When rhombohedral In<sub>4</sub>C<sub>3</sub> (R-3m) is calculated with PBEsol, the C<sub>33</sub> is 166.8 GPa, the C<sub>44</sub> is 53.51 GPa, the Poisson's ratio (Hill) is 0.278, the longitudinal wave velocity of the polycrystalline aggregate is 5.082 km s⁻¹, the aggregate shear-wave velocity V<sub>S</sub> is 2.820 km s⁻¹ and the Debye temperature from elastic wave velocities is 365.8 K. When orthorhombic IrPdO<sub>4</sub> (Cmmm) is calculated with HSE06, the cell volume per atom is 10.5 Å^3/atom. We ran r2SCAN on triclinic ZnIn<sub>3</sub>AsSe<sub>4</sub> (P1) and found that its E<sub>f</sub> is -0.67 eV per atom. When orthorhombic SrYAuSe<sub>3</sub> (Cmcm) is calculated with PET-OMAD-S (machine-learned potential), the E<sub>f</sub> is -1.49 eV per atom.